Relaxed structures from a DFT study of Nb on Al's site in Al4Sb3As (P-43m)

They can include metastable forms and reference structures, such as a clean host or a free molecule. Learned potentials proposed many of the starting structures, and made any amorphous part.

A periodic cell (Al23As6NbSb18, charge +2), relaxed in HSE06 with forces of up to 0.12 eV/Å left:
48
Lattice="-6.0351 -6.0351 6.0351 -6.0351 6.0351 6.0351 -6.0351 0 -12.0703" pbc="T T T"
Al -7.497 1.41 -7.472
Sb -9.056 -3.007 -5.985
As -6.029 0.015 -6.031
Sb -9.039 3.017 -6.042
Nb -10.658 -4.657 -4.644
Al -10.621 1.453 -4.587
Al -4.597 1.468 -4.569
Al -7.44 -1.406 -4.53
Sb -11.99 -3.016 -3.023
Sb -15.069 -0.015 -3.021
Sb -9.049 0.026 -3.019
Sb -3.039 -0.008 -3.028
Sb -12.083 3.018 -3.012
Al -13.496 1.406 -1.457
Al -10.547 -1.405 -1.397
Al -4.594 -1.439 -1.443
Al -7.473 1.465 -1.444
Al -10.664 4.574 -1.429
Sb -9.045 -3.025 0.025
As -12.049 0.012 0.01
As -6.041 0.003 -0.006
Sb -9.04 3.041 -0.014
Al -13.492 -1.456 1.413
Al -4.604 1.44 1.449
Al -10.586 1.462 1.448
Al -7.489 4.604 1.445
Al -7.471 -1.438 1.453
Sb -12.073 -2.99 3.031
Sb -6.033 -3.033 3.008
Sb -15.073 0.046 3.041
Sb -9.041 0 3.017
Sb -3.026 -0.01 3.026
Sb -12.046 3.014 3.01
Sb -6.059 3.01 2.996
Al -7.533 -4.56 4.543
Al -4.56 4.534 4.535
Al -10.604 -1.438 4.59
Al -4.647 -1.436 4.575
Al -13.453 1.503 4.645
Al -7.493 1.459 4.58
Sb -9.063 -3.03 6.044
As -12.056 -0.008 6.045
As -6.036 0.019 6.037
Sb -9.075 3.007 6.022
As -6.096 5.963 5.967
Al -7.484 -1.444 7.434
Al -10.611 1.44 7.484
Al -7.539 4.538 7.506

A periodic cell (Al23As6NbSb18, charge +1, net moment 1 μB), relaxed in HSE06 with forces of up to 0.12 eV/Å left:
48
Lattice="-6.0351 -6.0351 6.0351 -6.0351 6.0351 6.0351 -6.0351 0 -12.0703" pbc="T T T"
Al -7.473 1.435 -7.493
Sb -9.046 -2.956 -5.989
As -6.018 0.021 -6.038
Sb -9.029 3.014 -6.039
Nb -10.689 -4.645 -4.667
Al -10.617 1.456 -4.584
Al -4.582 1.462 -4.58
Al -7.441 -1.403 -4.549
Sb -12.009 -2.962 -3.017
Sb -15.087 0.001 -3.011
Sb -9.044 0.024 -3.012
Sb -3.031 -0.013 -3.03
Sb -12.077 3.014 -2.999
Al -4.586 -1.45 -1.442
Al -10.57 -1.407 -1.403
Al -13.519 1.433 -1.433
Al -7.472 1.464 -1.442
Al -10.631 4.586 -1.437
Sb -9.039 -3.017 0.017
As -12.059 0.016 0.018
As -6.035 -0.004 -0.006
Sb -9.051 3.023 -0.003
Al -13.499 -1.449 1.442
Al -4.589 1.439 1.433
Al -7.487 4.587 1.443
Al -7.469 -1.448 1.458
Al -10.6 1.458 1.46
Sb -12.063 -3.009 3.022
Sb -6.026 -3.022 3.024
Sb -15.078 0.017 3.026
Sb -9.045 -0.006 3.02
Sb -3.018 0.004 3.013
Sb -12.055 3.02 3.018
Sb -6.047 2.994 2.988
Al -4.567 4.524 4.538
Al -7.52 -4.573 4.552
Al -10.609 -1.449 4.589
Al -4.609 -1.428 4.585
Al -13.487 1.479 4.614
Al -7.49 1.455 4.582
Sb -9.047 -3.017 6.045
As -12.07 -0.01 6.037
As -6.035 0.021 6.035
Sb -9.079 2.991 6.032
As -6.115 5.922 5.954
Al -7.48 -1.429 7.465
Al -10.631 1.436 7.489
Al -7.537 4.526 7.505

A periodic cell (Al23As6NbSb18, net moment 2 μB), relaxed in HSE06:
48
Lattice="-6.0351 -6.0351 6.0351 -6.0351 6.0351 6.0351 -6.0351 0 -12.0703" pbc="T T T"
Al -10.608 -1.435 -7.476
Al -7.481 1.465 -7.486
Sb -9.012 -2.972 -6.025
As -12.065 0.009 -6.031
As -6.024 0.021 -6.045
Sb -9.047 3.02 -6.028
Nb -10.682 -4.657 -4.658
Al -13.506 -1.436 -4.572
Al -7.457 -1.414 -4.579
Al -10.613 1.455 -4.584
Al -4.582 1.46 -4.599
Sb -12.048 -2.976 -2.983
Sb -6.036 -3.008 -3.014
Sb -15.085 0.009 -3.004
Sb -9.045 0.012 -3.013
Sb -3.035 -0.008 -3.043
Sb -12.062 3.018 -3.021
Al -7.479 1.462 -1.45
Al -4.584 -1.453 -1.45
Al -10.601 -1.417 -1.418
Al -13.506 1.465 -1.442
Al -10.618 4.59 -1.446
Sb -9.038 -3.006 0.008
As -12.063 0.019 0.018
As -6.034 -0.003 -0.011
Sb -9.061 3.012 0.004
Al -4.579 1.442 1.425
Al -7.488 4.578 1.444
Al -13.508 -1.443 1.456
Al -7.472 -1.446 1.459
Al -10.615 1.455 1.47
Sb -12.057 -3.016 3.015
Sb -6.027 -3.01 3.032
Sb -9.046 -0.002 3.026
Sb -3.015 0.013 3.008
Sb -6.038 2.989 2.988
Sb -15.048 0.008 3.058
Al -7.521 -4.585 4.547
Al -4.583 4.539 4.548
Al -10.612 -1.451 4.593
Al -13.49 1.462 4.617
Al -7.48 1.452 4.591
As -6.14 5.925 5.929
Sb -9.038 -3.009 6.041
Sb -9.08 2.989 6.037
As -12.063 -0.009 6.052
Al -10.632 1.44 7.504
Al -7.526 4.54 7.487

A periodic cell (Al23As6NbSb18, charge -1, net moment 3 μB), relaxed in HSE06:
48
Lattice="-6.0351 -6.0351 6.0351 -6.0351 6.0351 6.0351 -6.0351 0 -12.0703" pbc="T T T"
Sb -9.042 0.019 -9.044
Al -7.444 1.518 -7.518
Al -10.558 -1.454 -7.428
As -6.025 0.039 -6.064
As -12.055 0.002 -6.018
Sb -9.031 3.034 -6.018
Sb -9.042 -3.005 -5.92
Nb -10.82 -4.818 -4.81
Al -7.451 -1.405 -4.6
Al -10.606 1.465 -4.578
Al -4.592 1.475 -4.623
Al -13.464 -1.458 -4.524
Sb -3.052 0.013 -3.064
Sb -11.944 -3.014 -3.027
Sb -6.037 -2.998 -3.008
Sb -15.059 0.014 -2.981
Sb -9.034 0.015 -3.011
Sb -12.05 3.029 -3.001
Al -4.568 -1.457 -1.454
Al -10.58 4.64 -1.474
Al -10.618 -1.412 -1.426
Al -13.521 1.513 -1.392
Al -7.475 1.471 -1.45
Sb -9.029 -2.987 0.007
As -12.065 0.029 0.029
As -6.027 -0.008 -0.017
Sb -9.065 3.022 -0.001
Al -4.569 1.424 1.419
Al -13.535 -1.394 1.496
Al -7.462 -1.444 1.47
Al -10.618 1.465 1.474
Al -7.491 4.572 1.454
Sb -12.057 -3.001 3.015
Sb -6.003 -2.996 3.047
Sb -9.039 0.007 3.035
Sb -15.076 0.112 3.029
Sb -6.027 2.968 2.977
Al -7.538 -4.563 4.53
Al -4.571 4.523 4.535
Al -10.608 -1.448 4.605
Al -13.49 1.455 4.62
Al -7.468 1.451 4.609
As -6.296 5.787 5.79
Sb -9.027 -2.998 6.059
As -12.065 -0.012 6.068
Sb -9.095 2.967 6.056
Al -10.632 1.416 7.526
Al -7.543 4.522 7.511

A periodic cell (Al23As6NbSb18, charge -2, net moment 4 μB), relaxed in HSE06:
48
Lattice="-6.0351 -6.0351 6.0351 -6.0351 6.0351 6.0351 -6.0351 0 -12.0703" pbc="T T T"
Sb -9.044 0.029 -9.051
Al -7.454 1.522 -7.528
Al -10.554 -1.442 -7.431
As -6.023 0.05 -6.077
As -12.06 0.002 -6.021
Sb -9.042 3.036 -6.015
Sb -9.031 -3 -5.946
Nb -10.758 -4.828 -4.793
Al -7.453 -1.4 -4.623
Al -10.609 1.467 -4.582
Al -4.585 1.469 -4.624
Al -13.468 -1.453 -4.52
Sb -3.048 0 -3.069
Sb -11.964 -3.034 -3.035
Sb -6.044 -2.996 -3.015
Sb -15.056 0.023 -2.981
Sb -9.038 0.004 -3.016
Sb -12.05 3.035 -3.014
Al -4.564 -1.471 -1.455
Al -16.638 -1.446 -1.452
Al -7.482 1.466 -1.452
Al -10.588 4.652 -1.49
Al -10.642 -1.422 -1.441
Al -13.529 1.514 -1.393
Sb -9.032 -2.986 -0.002
As -12.073 0.029 0.027
As -6.029 -0.014 -0.022
Sb -9.076 3.015 -0.003
Al -4.582 1.428 1.418
Al -7.464 -1.452 1.469
Al -1.494 -1.483 1.468
Al -13.551 -1.386 1.489
Al -10.621 1.455 1.475
Al -7.486 4.538 1.463
Sb -12.063 -3.011 3.005
Sb -9.044 -0.004 3.04
Sb -6.001 2.977 3.002
Sb -6.004 -2.998 3.054
Sb -15.042 0.1 3.06
Al -7.545 -4.57 4.53
Al -10.617 -1.468 4.607
Al -13.473 1.45 4.636
Al -7.469 1.456 4.604
As -6.291 5.823 5.809
Sb -9.03 -3.002 6.061
As -12.062 -0.029 6.082
Sb -9.091 2.963 6.066
Al -10.633 1.413 7.527

A periodic cell (Al23As6NbSb18, charge -4), relaxed in HSE06:
48
Lattice="-6.0351 -6.0351 6.0351 -6.0351 6.0351 6.0351 -6.0351 0 -12.0703" pbc="T T T"
Al -6.985 -0.962 -10.174
Sb -9.108 0.046 -8.991
Al -7.425 1.477 -7.531
Al -10.592 -1.457 -7.439
As -6.053 -0.058 -6.047
Sb -8.951 2.941 -5.978
Sb -9.279 -3.197 -5.937
Nb -11.307 -5.274 -5.288
Al -7.586 -1.554 -4.652
Al -10.635 1.443 -4.588
Al -4.587 1.373 -4.565
Al -13.49 -1.455 -4.534
Sb -11.991 -3.211 -3.235
Sb -6.03 -2.998 -3.009
Sb -9.065 -0.025 -3.014
Sb -2.907 0.194 -2.89
Sb -12.016 2.955 -2.899
Al -10.726 -1.547 -1.559
Al -4.448 -1.456 -1.439
Al -13.592 1.496 -1.385
Al -7.482 1.465 -1.441
Al -10.52 4.593 -1.449
Al -16.232 -1.005 -0.993
Sb -9.116 -3.017 -0.018
As -12.117 -0.053 -0.013
As -6.019 -0.004 -0.039
Sb -8.996 3.039 0.086
Al -7.521 -1.404 1.412
Al -10.656 1.435 1.424
Al -13.572 -1.43 1.545
Al -4.634 1.486 1.479
Al -7.444 4.611 1.618
Sb -15.302 0.098 2.834
Sb -6.017 -2.915 2.944
Sb -12.044 -3.008 3.029
Sb -9.043 0.067 3.042
Sb -5.829 3.14 3.156
Al -13.646 1.424 4.48
Al -10.658 -1.379 4.612
Al -7.466 1.601 4.621
Al -7.108 -4.222 4.977
As -6.676 5.366 5.407
As -12.179 0.034 6.023
As -6.066 0.004 6.022
Sb -9.133 -2.914 6.083
Sb -8.95 3.13 6.238
Al -10.639 1.487 7.413
Sb -9.009 0.074 8.99

A periodic cell (Al23As6NbSb18, charge -3, net moment 1 μB), relaxed in HSE06:
48
Lattice="-6.0351 -6.0351 6.0351 -6.0351 6.0351 6.0351 -6.0351 0 -12.0703" pbc="T T T"
Al -6.985 -1.03 -10.26
Sb -9.08 -0.009 -9.003
Al -7.437 1.455 -7.547
Al -10.566 -1.476 -7.4
As -6.067 -0.075 -6.092
As -12.063 0.011 -6.035
Sb -8.931 2.937 -5.981
Sb -9.199 -3.2 -5.907
Nb -11.231 -5.191 -5.219
Al -4.67 1.424 -4.663
Al -7.535 -1.543 -4.625
Al -10.591 1.436 -4.573
Al -13.433 -1.468 -4.534
Sb -11.943 -3.2 -3.18
Sb -3.083 0.058 -3.085
Sb -15.026 0.011 -3.048
Sb -9.032 -0.033 -3.005
Sb -12 2.938 -2.907
Al -10.677 -1.525 -1.521
Al -10.51 4.567 -1.451
Al -4.469 -1.489 -1.382
Al -13.556 1.461 -1.387
Al -7.461 1.458 -1.439
Al -16.313 -1.071 -1.002
Sb -9.072 -3.014 -0.011
As -12.084 -0.054 0.009
As -6.002 0.008 -0.014
Sb -8.976 3.019 0.082
Al -7.48 -1.41 1.432
Al -10.621 1.426 1.445
Al -13.547 -1.444 1.541
Al -4.618 1.476 1.521
Al -7.386 4.58 1.567
Sb -15.282 0.058 2.84
Sb -12.028 -3.007 3.043
Sb -5.98 -2.94 2.962
Sb -12.043 3.019 3.045
Sb -9.01 0.054 3.058
Sb -5.817 3.161 3.194
Al -7.64 -4.338 4.443
Al -13.638 1.414 4.474
Al -10.63 -1.384 4.623
Al -7.439 1.589 4.633
As -6.714 5.655 5.364
As -12.138 0.049 6.017
Sb -9.109 -2.929 6.104
Sb -8.885 3.146 6.251
Al -10.571 1.47 7.429

A periodic cell (Al23As6NbSb18, charge +2), relaxed in DD-RSH-CAM with forces of up to 0.14 eV/Å left:
48
Lattice="-6.0351 -6.0351 6.0351 -6.0351 6.0351 6.0351 -6.0351 0 -12.0703" pbc="T T T"
Al -7.495 1.411 -7.473
Sb -9.058 -3.008 -5.982
As -6.029 0.015 -6.032
Sb -9.039 3.017 -6.042
Nb -10.658 -4.66 -4.645
Al -10.622 1.452 -4.588
Al -4.599 1.467 -4.57
Al -7.44 -1.405 -4.532
Sb -11.986 -3.018 -3.025
Sb -15.068 -0.016 -3.02
Sb -9.049 0.026 -3.02
Sb -3.04 -0.008 -3.028
Sb -12.084 3.017 -3.012
Al -13.496 1.407 -1.455
Al -10.548 -1.404 -1.396
Al -4.595 -1.438 -1.442
Al -7.472 1.465 -1.444
Al -10.665 4.575 -1.43
Sb -9.045 -3.026 0.026
As -12.05 0.012 0.01
As -6.041 0.003 -0.006
Sb -9.04 3.042 -0.014
Al -13.493 -1.454 1.413
Al -4.604 1.439 1.449
Al -10.586 1.461 1.446
Al -7.488 4.605 1.445
Al -7.47 -1.438 1.452
Sb -12.073 -2.989 3.032
Sb -6.033 -3.033 3.008
Sb -15.074 0.048 3.041
Sb -9.041 0.001 3.017
Sb -3.026 -0.011 3.027
Sb -12.045 3.014 3.009
Sb -6.059 3.01 2.996
Al -7.531 -4.561 4.545
Al -4.561 4.535 4.537
Al -10.604 -1.437 4.591
Al -4.648 -1.436 4.577
Al -13.452 1.502 4.645
Al -7.492 1.459 4.582
Sb -9.062 -3.03 6.045
As -12.056 -0.008 6.045
As -6.037 0.019 6.037
Sb -9.076 3.007 6.022
As -6.096 5.964 5.967
Al -7.481 -1.445 7.435
Al -10.611 1.438 7.484
Al -7.538 4.539 7.504

A periodic cell (Al23As6NbSb18, charge +1, net moment 1 μB), relaxed in DD-RSH-CAM with forces of up to 0.13 eV/Å left:
48
Lattice="-6.0351 -6.0351 6.0351 -6.0351 6.0351 6.0351 -6.0351 0 -12.0703" pbc="T T T"
Al -7.47 1.437 -7.494
Sb -9.049 -2.956 -5.984
As -6.019 0.022 -6.039
Sb -9.029 3.014 -6.039
Nb -10.691 -4.65 -4.669
Al -7.439 -1.402 -4.55
Al -10.618 1.455 -4.585
Al -4.583 1.462 -4.581
Sb -12.003 -2.962 -3.02
Sb -15.086 0.001 -3.011
Sb -9.044 0.024 -3.013
Sb -3.031 -0.013 -3.031
Sb -12.077 3.014 -2.999
Al -10.571 -1.406 -1.401
Al -4.587 -1.449 -1.441
Al -13.52 1.434 -1.43
Al -7.472 1.463 -1.442
Al -10.631 4.588 -1.437
Sb -9.039 -3.017 0.017
As -12.06 0.016 0.019
As -6.036 -0.004 -0.006
Sb -9.051 3.023 -0.003
Al -13.499 -1.447 1.441
Al -4.59 1.438 1.432
Al -7.487 4.588 1.442
Al -7.469 -1.448 1.457
Al -10.601 1.457 1.459
Sb -12.064 -3.008 3.022
Sb -6.026 -3.022 3.024
Sb -15.079 0.019 3.025
Sb -9.044 -0.005 3.02
Sb -3.018 0.004 3.014
Sb -12.055 3.021 3.017
Sb -6.048 2.993 2.987
Al -4.567 4.524 4.538
Al -7.519 -4.574 4.553
Al -10.609 -1.449 4.59
Al -4.609 -1.428 4.586
Al -13.486 1.478 4.615
Al -7.489 1.454 4.583
Sb -9.046 -3.017 6.045
As -12.069 -0.011 6.037
As -6.035 0.021 6.035
Sb -9.079 2.99 6.033
As -6.116 5.92 5.953
Al -7.478 -1.43 7.465
Al -10.632 1.435 7.489
Al -7.536 4.527 7.504

A periodic cell (Al23As6NbSb18, net moment 2 μB), relaxed in DD-RSH-CAM:
48
Lattice="-6.0351 -6.0351 6.0351 -6.0351 6.0351 6.0351 -6.0351 0 -12.0703" pbc="T T T"
Al -10.609 -1.434 -7.476
Al -7.481 1.464 -7.485
Sb -9.011 -2.971 -6.026
As -12.065 0.008 -6.031
As -6.025 0.022 -6.046
Sb -9.047 3.02 -6.028
Nb -10.679 -4.655 -4.655
Al -13.506 -1.435 -4.572
Al -7.456 -1.413 -4.58
Al -10.614 1.454 -4.585
Al -4.583 1.46 -4.6
Sb -12.049 -2.975 -2.983
Sb -6.035 -3.008 -3.014
Sb -15.086 0.009 -3.004
Sb -9.045 0.012 -3.013
Sb -3.036 -0.008 -3.044
Sb -12.062 3.018 -3.021
Al -4.584 -1.452 -1.449
Al -10.601 -1.416 -1.417
Al -13.505 1.464 -1.442
Al -7.479 1.462 -1.449
Al -10.62 4.589 -1.445
Sb -9.037 -3.006 0.008
As -12.064 0.02 0.018
As -6.034 -0.003 -0.011
Sb -9.061 3.012 0.004
Al -4.58 1.44 1.423
Al -7.488 4.578 1.444
Al -13.508 -1.444 1.455
Al -7.471 -1.445 1.458
Al -10.616 1.455 1.469
Sb -12.057 -3.016 3.016
Sb -6.028 -3.01 3.032
Sb -9.045 -0.001 3.027
Sb -3.015 0.013 3.008
Sb -6.038 2.988 2.987
Sb -15.047 0.006 3.06
Al -7.521 -4.587 4.548
Al -4.585 4.54 4.548
Al -10.612 -1.45 4.594
Al -13.49 1.461 4.617
Al -7.479 1.452 4.592
As -6.139 5.927 5.931
Sb -9.037 -3.009 6.041
Sb -9.081 2.988 6.038
As -12.064 -0.009 6.052
Al -10.633 1.438 7.504
Al -7.526 4.541 7.486

A periodic cell (Al23As6NbSb18, charge -1, net moment 3 μB), relaxed in DD-RSH-CAM:
48
Lattice="-6.0351 -6.0351 6.0351 -6.0351 6.0351 6.0351 -6.0351 0 -12.0703" pbc="T T T"
Sb -9.042 0.02 -9.043
Al -7.444 1.52 -7.519
Al -10.557 -1.454 -7.427
As -6.026 0.039 -6.066
As -12.055 0.001 -6.018
Sb -9.03 3.034 -6.018
Sb -9.042 -3.005 -5.916
Nb -10.82 -4.82 -4.811
Al -7.449 -1.403 -4.601
Al -10.606 1.464 -4.579
Al -4.593 1.475 -4.625
Al -13.463 -1.457 -4.523
Sb -3.053 0.013 -3.065
Sb -11.94 -3.014 -3.028
Sb -6.037 -2.997 -3.008
Sb -15.058 0.014 -2.979
Sb -9.034 0.014 -3.011
Sb -12.049 3.029 -3.001
Al -4.568 -1.456 -1.453
Al -10.579 4.641 -1.474
Al -10.619 -1.411 -1.425
Al -13.52 1.514 -1.39
Al -7.475 1.47 -1.449
Sb -9.029 -2.986 0.006
As -12.066 0.029 0.029
As -6.028 -0.009 -0.018
Sb -9.066 3.021 -0.001
Al -4.569 1.423 1.416
Al -13.535 -1.393 1.496
Al -7.461 -1.444 1.469
Al -10.619 1.464 1.473
Al -7.491 4.572 1.454
Sb -12.057 -3.001 3.015
Sb -6.002 -2.996 3.048
Sb -9.039 0.008 3.035
Sb -15.075 0.114 3.03
Sb -6.027 2.967 2.976
Al -7.539 -4.564 4.529
Al -4.572 4.522 4.534
Al -10.608 -1.447 4.606
Al -13.489 1.454 4.622
Al -7.467 1.451 4.61
As -6.299 5.784 5.788
Sb -9.026 -2.998 6.06
As -12.065 -0.012 6.068
Sb -9.097 2.966 6.057
Al -10.633 1.414 7.526
Al -7.544 4.521 7.511

A periodic cell (Al23As6NbSb18, charge -2, net moment 4 μB), relaxed in DD-RSH-CAM:
48
Lattice="-6.0351 -6.0351 6.0351 -6.0351 6.0351 6.0351 -6.0351 0 -12.0703" pbc="T T T"
Sb -9.043 0.028 -9.051
Al -7.454 1.521 -7.527
Al -10.556 -1.441 -7.43
As -6.022 0.049 -6.08
As -12.059 0.002 -6.021
Sb -9.042 3.038 -6.013
Sb -9.033 -2.998 -5.939
Nb -10.763 -4.824 -4.793
Al -7.449 -1.397 -4.621
Al -10.609 1.464 -4.582
Al -4.587 1.469 -4.625
Al -13.467 -1.452 -4.522
Sb -3.05 -0.001 -3.07
Sb -11.958 -3.031 -3.036
Sb -6.043 -2.998 -3.016
Sb -15.056 0.023 -2.98
Sb -9.036 0.004 -3.016
Sb -12.048 3.036 -3.013
Al -16.641 -1.453 -1.457
Al -4.567 -1.471 -1.454
Al -7.48 1.468 -1.45
Al -10.586 4.652 -1.489
Al -10.638 -1.419 -1.438
Al -13.527 1.515 -1.393
Sb -9.032 -2.987 -0.001
As -12.075 0.028 0.025
As -6.03 -0.013 -0.021
Sb -9.078 3.014 -0.003
Al -4.583 1.428 1.417
Al -7.462 -1.454 1.468
Al -13.548 -1.386 1.492
Al -10.621 1.452 1.474
Al -7.486 4.538 1.461
Sb -12.061 -3.012 3.005
Sb -9.043 -0.005 3.041
Sb -6.005 2.975 2.999
Sb -6.003 -2.999 3.055
Sb -15.044 0.107 3.058
Al -7.547 -4.569 4.527
Al -10.617 -1.469 4.608
Al -13.47 1.453 4.639
Al -7.47 1.456 4.605
As -6.292 5.822 5.809
Sb -9.028 -3.003 6.062
As -12.062 -0.029 6.082
Sb -9.094 2.962 6.064
Al -10.636 1.413 7.526
Al -7.531 4.547 7.503

A periodic cell (Al23As6NbSb18, charge -4), relaxed in DD-RSH-CAM:
48
Lattice="-6.0351 -6.0351 6.0351 -6.0351 6.0351 6.0351 -6.0351 0 -12.0703" pbc="T T T"
Al -6.987 -0.964 -10.176
Sb -9.108 0.046 -8.991
Al -7.422 1.477 -7.53
Al -10.591 -1.457 -7.437
As -6.054 -0.06 -6.046
Sb -8.95 2.941 -5.978
Sb -9.285 -3.204 -5.932
Nb -11.309 -5.276 -5.29
Al -7.588 -1.556 -4.652
Al -10.637 1.441 -4.59
Al -4.587 1.372 -4.565
Al -13.488 -1.456 -4.532
Sb -11.986 -3.219 -3.242
Sb -6.028 -2.997 -3.007
Sb -9.066 -0.024 -3.014
Sb -2.903 0.198 -2.886
Sb -12.016 2.955 -2.899
Al -10.728 -1.549 -1.561
Al -4.446 -1.455 -1.436
Al -13.592 1.496 -1.383
Al -7.481 1.466 -1.44
Al -10.518 4.595 -1.448
Al -16.233 -1.007 -0.995
Sb -9.117 -3.016 -0.017
As -12.117 -0.055 -0.015
As -6.019 -0.004 -0.039
Sb -8.994 3.041 0.088
Al -7.521 -1.403 1.412
Al -10.657 1.435 1.422
Al -13.572 -1.428 1.545
Al -4.636 1.485 1.479
Al -7.441 4.614 1.619
Sb -15.31 0.102 2.828
Sb -6.016 -2.916 2.945
Sb -12.042 -3.007 3.028
Sb -9.042 0.071 3.043
Sb -5.823 3.145 3.16
Al -13.649 1.424 4.477
Al -10.657 -1.377 4.612
Al -7.463 1.604 4.622
Al -7.11 -4.225 4.975
As -6.678 5.363 5.403
As -12.182 0.036 6.02
As -6.068 0.003 6.021
Sb -9.133 -2.914 6.084
Sb -8.945 3.135 6.245
Al -10.64 1.487 7.41
Sb -9.01 0.075 8.989

A periodic cell (Al23As6NbSb18, charge -3, net moment 1 μB), relaxed in DD-RSH-CAM:
48
Lattice="-6.0351 -6.0351 6.0351 -6.0351 6.0351 6.0351 -6.0351 0 -12.0703" pbc="T T T"
Al -6.996 -1.049 -10.273
Sb -9.077 -0.009 -9.006
Al -7.432 1.456 -7.549
Al -10.562 -1.474 -7.398
As -6.066 -0.076 -6.093
As -12.063 0.011 -6.036
Sb -8.928 2.934 -5.98
Sb -9.205 -3.204 -5.896
Nb -11.236 -5.188 -5.224
Al -4.671 1.423 -4.663
Al -7.534 -1.543 -4.625
Al -10.591 1.433 -4.574
Al -13.432 -1.465 -4.53
Sb -11.934 -3.205 -3.187
Sb -3.079 0.063 -3.081
Sb -15.028 0.012 -3.045
Sb -9.03 -0.034 -3.003
Sb -11.997 2.935 -2.904
Al -10.68 -1.525 -1.521
Al -4.466 -1.487 -1.379
Al -13.559 1.464 -1.383
Al -7.46 1.46 -1.439
Al -10.505 4.569 -1.45
Al -16.324 -1.092 -1.017
Sb -9.073 -3.012 -0.01
As -12.086 -0.054 0.009
As -6.002 0.008 -0.015
Sb -8.974 3.022 0.085
Al -7.48 -1.41 1.433
Al -10.624 1.427 1.444
Al -13.548 -1.439 1.544
Al -4.618 1.472 1.518
Al -7.383 4.586 1.568
Sb -15.293 0.068 2.831
Sb -12.027 -3.005 3.042
Sb -5.976 -2.937 2.964
Sb -12.041 3.022 3.048
Sb -9.009 0.058 3.059
Sb -5.814 3.161 3.194
Al -7.633 -4.333 4.451
Al -13.642 1.416 4.471
Al -10.63 -1.381 4.623
Al -7.437 1.589 4.635
As -6.717 5.643 5.358
As -12.141 0.054 6.014
Sb -9.109 -2.926 6.108
Sb -8.88 3.148 6.257
Al -10.574 1.469 7.428
